DFT results

Within GAM, cristobalite-like GeSe2 (space group I-42d) is found to have a calculated smallest direct gap of 1.717 eV. Experimentally, GeSe2 (P21/c) has a band gap of 2.5 eV (crystalline). ZnCuMg (space group Pm) was studied in vdW-DF2, where its volume equals 16.7 Å³/atom. Within DFT (PBEsol), Ni2PdSc3 (space group P4/mmm) is found to have a bulk modulus of 121 GPa. Within PBEsol+DMFT, Au2PtPd3Hf2 (space group C222) is found to have a calculated band gap of 0.00 eV.